DFT results

Calculations on the reaction NH2(surface) + HF(g) → F(surface) + NH3(g) on AlN(10-10), with one NH2 on each top Al and one H on each top N, after replacing 6.5 NH2 per nm² by F (0.93 nm² cell) with r2SCAN+rVV10 (remark: not checked against measurements) yield a mean energy of reaction for building up this coverage from zero of -1.24 eV and an average reaction energy from 4.3 per nm² to this coverage of -1.01 eV.
Calculations on tetrakis(ethylmethylamido)hafnium adsorbed on bare W(110) slab (1.13 nm² cell) with transition-state theory on rev-vdW-DF2//r2SCAN+rVV10 (remark: this method missed its lab check on desorption; crowded by its periodic images) yield an Arrhenius desorption activation energy of the intact molecule at 250 °C of 3.23 eV, a lg(k_des/s⁻¹), molecular desorption, T = 150 °C of -14.5, a lg(k_des/s⁻¹), molecular desorption, T = 250 °C of -7.1, a lg(k_des/s⁻¹), molecular desorption, T = 350 °C of -2.2 and a lg(k_des/s⁻¹), molecular desorption, T = 450 °C of 1.4.
Calculations on F on O's site next to F on O's site in monoclinic HfO2 in P21/c (charge -1, spin 1/2, on the O site with 3 Hf at a mean 2.08 Å and the O site with 3 Hf at a mean 2.08 Å, about C1 symmetry, nucleus: Hf with 6 O at 2.03 to 2.39 Å and 1 F at 2.33 Å, 3.56 Å from the atom with the most spin) with HSE06 (remark: hardly checked against measurements for such a metal; the orbital term is left out, and may be large; the isotropic part lacks core polarization) yield a principal component of A(¹⁷⁷Hf) with the smallest absolute value of -32.6 MHz, an intermediate-magnitude principal value of the ¹⁷⁷Hf hyperfine tensor of -33.8 MHz and a ¹⁷⁷Hf principal hyperfine coupling constant (largest in magnitude) of -37.3 MHz.
With PBE0-D3(BJ)//ωB97X-D3(BJ), we obtain for the gas-phase electron-impact dissociative ionization e + W(CO)₅(N₂) → W(CO)₄(N₂)⁺ + CO + 2e (remark: not checked against measurements) a thermodynamic threshold (T = 0 K) of 10.16 eV.